formula  space group  case  theory  remark  result
ordered Mg0.125Zn0.875Se  F-43m  platinum dopant on a zinc site, alloy with ordered site occupancy, 4b crystallographic site with 4 adjacent selenium atoms, 2.47 Å away on average  DD-RSH-CAM  spin-orbit coupling matters here, and is left out; less sure for a partly filled d or f shell  trap level Et − Ev (+/0) 0.89 eV; trap depth Ec − Et (+/0) 2.31 eV; trap level Et − Ev (0/-) 1.97 eV; trap depth Ec − Et (0/-) 1.23 eV
Si diffusion along the [1-210] symmetric tilt boundary with a (10-12) boundary plane in hcp Ru  -  -  r2SCAN  this method missed its lab check  solute segregation energy from the preferred site in bulk ruthenium (negative for binding) -1.07 eV
monoclinic zirconia  P21/c  carbon-hafnium pair (C_O–Hf_Zr), charge +3, spin 1/2, on the O site with 3 Zr at a mean 2.09 Å, about C1 symmetry, nucleus: Zr with 6 O at 2.06 to 2.21 Å and 1 C at 2.33 Å, 2.33 Å from the atom with the most spin  HSE06  -  CQ(⁹¹Zr) 38.4 MHz; η 0.22; spin density integrated over the atom's Voronoi cell 0.112 electrons; Ns↑ − Ns↓ in the atom's PAW sphere 0.010 electrons; site-projected net spin of p character (PAW sphere) 0.006 electrons; d-orbital spin population in the atom's PAW sphere 0.074 electrons
cubic diamond (carbon)  -  substitutional magnesium, net charge: +1, number of unpaired electrons: 3  r²SCAN + T-matrix  not checked against measurements; leaves out scattering by the defect's spin or reorientation  frequency of the lowest phonon-scattering resonance, sharp or broad, determined from scattering phase shifts 6.4 THz
wurtzite aluminum nitride  P63mc  platinum dopant on an aluminum site, charge state +1, 2 unpaired electrons, free-carrier scattering neglected, defect concentration 1 × 10²⁰ cm⁻³  PBEsol (partly with r²SCAN force constants) + T-matrix and Boltzmann transport  the same calculation in r2SCAN missed its lab check on dopants that give free carriers; the defect's scattering is probably a little low; leaves out scattering by the defect's spin or reorientation  lattice thermal conductivity perpendicular to the c axis at 300 K 93.8 W m-1 K-1; c-axis lattice thermal conductivity κL at 300 K 101 W m-1 K-1
V_O + H near the interface of m-HfO2(001) on amorphous SiO2  -  distance to interface 1 = 0.2 Å, in m-HfO2  r2SCAN  one site in one model; shallow levels aren't counted; the passivant doesn't stay bonded at the defect; the defect moves or rebonds away from this site; includes a wider rearrangement of the stack; its depth differs with its charge  favored charge state at EF = EV of monoclinic HfO2 3 e; stable charge state for a Fermi level at the conduction band bottom of monoclinic HfO2 -1 e
RhAl  Pm-3m  free-standing 1.52 nm diameter [110] nanowire, 58 atoms per repeat, as Al29Rh29, 300 K, current along the wire  r2SCAN  not checked against measurements; magnetic here, unlike the bulk, perhaps spuriously; its moments gain little, and may vanish with more k-points  ballistic conductance G with a rigid +0.2 eV shift of the Fermi level 8.65 G₀
corundum (alumina)  -  carbon-germanium pair (C_Al–Ge_Al), lowest-energy configuration for each charge state  HSE06  the supercell may bias an open shell's anisotropy; not checked against measurements  (+1/0) charge transition level above the VBM at -1.5% hydrostatic volume change 4.772 eV; (+1/0) charge transition level above the VBM at +1.5% hydrostatic volume change 4.727 eV; CTL (+1/0) referenced to the valence band edge, -2% in-plane biaxial strain on (001) 4.894 eV; (+1/0) charge transition level above the VBM at -1% strain under uniaxial stress along [100] 4.773 eV; (+1/0) charge transition level above the VBM at +1% strain under uniaxial stress along [100] 4.687 eV
non-crystalline Ga-Zn oxide of metal composition Ga:Zn = 2:1  -  Zn atom (bonded to 4 O at 1.89 to 2.12 Å), pristine, quenched model 6  r²SCAN with semicore states  such values missed their lab check; a learned potential made the glass; the sign means little, as η is near 1  ⁶⁷Zn C_Q 17.7 MHz
dissociation of adsorbed SiCl3F into adsorbed SiCl3 and F on Si/Ti-terminated C54 TiSi2(131) (a < b < c setting)  -  -  RPBE//rev-vdW-DF2  not checked against measurements  ΔE of reaction with adsorbates at infinite separation -1.89 eV
beryllium  P63/mmc  under (0001)[2-1-10] shear, all other stress components relaxed  r2SCAN  -  ε⊥ (normal to the slip plane) at shear strain γ = 1.4% 0.0 %; ε⊥ (normal to the slip plane) at shear strain γ = 3.5% 0.1 %; ε⊥ (normal to the slip plane) at shear strain γ = 7% 0.4 %; ε⊥ (normal to the slip plane) at shear strain γ = 10.5% 0.9 %; ε⊥ (normal to the slip plane) at shear strain γ = 14% 1.5 %; ε⊥ (normal to the slip plane) at shear strain γ = 15.8% 1.8 %
bixbyite indium oxide  -  gallium-vacancy pair (Ga_In–V_In), 6-fold O-coordinated In site (mean distance 2.18 Å) and 6-fold O-coordinated In site (mean distance 2.19 Å), total magnetic moment 1 μB for q = -2 and 0 μB for q = -3, metastable configuration for q = -2  HISS  one charge is never the lowest (negative U); the host also self-traps holes; such values missed their lab check  Eem^vert (h⁺ capture, initial q = -3) 0.99 eV
a Ga dangling bond (backed by two Sb and one O) near the interface of Al2O3 on Ga-terminated GaSb(001)  -  0.0 Å into the GaSb from interface 1, the upper cation-terminated (001) face of GaSb against Al2O3  r2SCAN  one site in one model; the same calculation in HSE06 failed its lab check on Si and SiC  effective correlation energy U_eff at charge state 0 -0.01 eV
a single P adatom on bare tetragonal W2N(001), of the β-Mo2N type  -  -  transition-state theory on rev-vdW-DF2  the same calculation in r2SCAN+rVV10 missed its lab check on barriers; the surface is metastable, as it has a lower form  jump rate per path in the next-easiest direction after the easiest at 25 °C 2.6e-25 s⁻¹; jump rate per path in the next-easiest direction after the easiest at 100 °C 8.2e-18 s⁻¹; jump rate per path in the next-easiest direction after the easiest at 250 °C 2.9e-09 s⁻¹; jump rate per path in the next-easiest direction after the easiest at 400 °C 0.00016 s⁻¹
heavily Ti-doped Si3Ge (P-4m2) with 6.25% substitution on the Ge sublattice (7.5×10²⁰ cm⁻³)  -  ordered alloy phase, periodic dopants in the neutral charge state, undoped r2SCAN lattice vectors, spin-orbit effects omitted  r2SCAN  not checked against measurements  number of mobile carriers per dopant in the bands of the host 0.00
Ta36Al54C10 in the amorphous state  -  melted and then quenched  PBEsol  a learned potential made the glass  total DOS per atom at the Fermi energy 0.44 states/(eV atom)
ordered In0.25Al0.75P  P-43m  silver interstitial, ordered alloy, under the most favorable growth conditions for the defect, Δμ_Ag = 0 eV relative to the elemental phase  r²SCAN with HSE06 band edges + a hydrogenic model with r²SCAN's band mass  a lower state may be missing; not checked against measurements  ΔEf(q = 0) with the Fermi energy at the VBM 2.97 eV
SiIOCH(CH3)2 on Si/Ti-terminated Ti5Si3(0001)  -  -  rev-vdW-DF2  the program warned about an electronic state  net Bader charge of the adsorbate -0.91 e; work function change upon adsorption at one adsorbate per 1.44 nm² -0.28 eV; ω_max of the adsorbate (harmonic) 3021 1/cm
interphase-boundary diffusion of Al along the coincidence-matched Cu(111)/W(110) interface  -  coincidence lattice with 10:8 surface cells, θ = 5.3°, ε(W) = -0.3%, -2.3%  PBEsol  the same calculation in r2SCAN missed its lab check; an idealized interface  Al–V pair migration energy along [-101] (Cu sites) 1.02 eV; Al–V pair migration energy along [1-21] (Cu sites) 0.94 eV
bare Mo(110)  -  surface Mo atom (bonded to 10 Mo, and to C of the adsorbate; 0.1 Å above the adsorbate-free surface's top heavy atom) beside intact adsorbed CF3, coverage 0.89 per nm²  PBEsol ΔSCF on r²SCAN+rVV10 geometries  its lab check passed, but had no case like this  Mo 3d5/2 binding energy (referenced to the Fermi level, calibrated to one measured line) 227.62 eV; XPS chemical shift of Mo 3d5/2 from the substrate component -0.27 eV
α-quartz SiO2(10-10) with 7.6 vicinal silanols per nm², after replacing 0.8 OH per nm² by Cl  -  reaction OH(surface) + HCl(g) → Cl(surface) + H2O(g), 1.31 nm² surface cell  RPBE//r²SCAN+rVV10  not checked against measurements  mean reaction energy between zero coverage and this coverage 0.55 eV
amorphous mixed oxide of indium, gallium and zinc in the atomic proportions 1:3:6  -  Zn atom (bonded to 3 O; to 4 O without the defect; 1.92 Å from the defect) at an O vacancy (charge 0; the missing O was bonded to 1 Ga and 3 Zn; nearest metals Zn at 1.7 Å, Zn at 1.7 Å, Zn at 1.9 Å, Ga at 2.1 Å and Ga at 3.3 Å)  r2SCAN  such values missed their lab check; a learned potential made the glass  ⁶⁷Zn C_Q 17.5 MHz; quadrupole asymmetry parameter η 0.77
N,Cl-codoped tetragonal ZrO2 (P42/nmc) with anion-site fractions of 3.12% N and 3.12% Cl  -  Zr32O60N2Cl2 periodic cell, no epitaxial constraint, relaxed lattice  r²SCAN+rVV10  the tetragonal cell is distorted, and is tetragonal only on average  effective coordination of Zr atoms 6.2; mean bond length at Zr sites 2.143 Å; effective coordination of O atoms 3.2; mean bond length at O sites 2.144 Å; effective coordination of Cl atoms 3.8; mean bond length at Cl sites 2.642 Å
hexagonal lanthanum oxide  -  zirconium-vacancy pair (Zr_La–V_O), charge 0, spin 1/2, on the O site with 4 La at a mean 2.39 Å, about Cs symmetry, nucleus: O with 1 Zr at 2.06 Å and 3 La at 2.37 to 2.46 Å, 2.06 Å from the atom with the most spin, mean of 2 alike  r²SCAN on HSE06 geometries  this charge is never the stable one; the sign means little, as η is near 1  quadrupolar coupling constant χ of oxygen-17 -0.67 MHz
hafnium carbide  Fm-3m  vacancy-mediated migration of lanthanum, replacing hafnium, with a hafnium-site vacancy as its partner  RPBE on r²SCAN geometries  not checked against measurements  Eb(solute–vacancy), with Eb > 0 for attraction 2.21 eV
dinickel silicide  Pnma  nickel atoms randomly occupying silicon lattice sites, 6.2 per 100 lattice sites, i.e. 19% of the Si sublattice, ferromagnetic initialization  r²SCAN on PBEsol geometries  this functional tends to overestimate metals' moments  average local moment magnitude 0.06 μB; maximum absolute atomic magnetic moment 0.64 μB
(NH2 + H)/Si(100)-(2×1) with one pair on every dimer and all pairs oriented alike along the row  -  band of the wag of NH2 bonded to Si (the lower in wavenumber of 2 such; one mode per cell) at the reacting site after the step N-H* + SiMe3(NMe2) → N-SiMe3* + HNMe2, cell area 1.2 nm²  rev-vdW-DF2  not checked against measurements; the product may have lower forms  per-cell infrared absorption intensity for light polarized normal to the surface 5.9 km/mol
non-crystalline In-Ga oxide of metal composition In:Ga = 1:5  -  Ga atom (bonded to 5 O at 1.86 to 2.21 Å), pristine, quenched model 6  r²SCAN with semicore states  such values missed their lab check; a learned potential made the glass; the sign means little, as η is near 1  ⁷¹Ga quadrupole coupling C_Q (eQV_zz/h) -21.9 MHz
solid C3H9B3Cl9N3Si3 (SMILES Cl[Si](Cl)(Cl)CB1NB(C[Si](Cl)(Cl)Cl)NB(C[Si](Cl)(Cl)Cl)N1)  -  crystalline molecular solid, R3c symmetry, primitive-cell Z = 2  rev-vdW-DF2  -  shortest Cl···Cl contact between neighboring molecules 3.59 Å
intermediate in the aqueous oxidation of the Si-H bond of Si(SiH3)3-H (a cluster model of silicon) by HO2⁻  -  1 further explicit water, etchant at 1 mol/L, multistep oxidation; at this point: adduct  ωB97M-V/SMD//B3LYP-D4  -  Wiberg bond index of the Si–H bond to the leaving group 0.71; IAO charge on the central Si atom 0.25 e; net atomic charge of the leaving H from IAO population analysis -0.28 e; Wiberg bond index of the newly formed Si–O bond 0.34
TiN(111) with a full monolayer of NH in the next-layer N positions  -  reaction N-H* + ZrCp(NMe2)3 → N-Zr(C5H5)(NMe2)2* + HNMe2 (first ligand exchange), 0.93 nm² surface cell  r²SCAN+rVV10  this method missed its lab check on barriers; a lower path may exist; crowded by its periodic images; includes a rearrangement after desorption  overall activation energy, largest rise from any state to a later one, with desorption included 1.47 eV
the reaction Rh(acac)(CO)2* → Rh(CH3C(O)CHC(CH2)O)(CO)2* + H* on Rh(211) precovered with 11.2 B per nm²  -  1.78 nm² cell, acac: acetylacetonate  rev-vdW-DF2  -  C–H distance in the transition state, breaking bond 1.49 Å; modulus of the imaginary harmonic frequency of the transition structure on a rigid slab 878 1/cm; total net Bader charge of the adsorbed species in the TS geometry -0.42 e; ZPE correction to the forward barrier -0.16 eV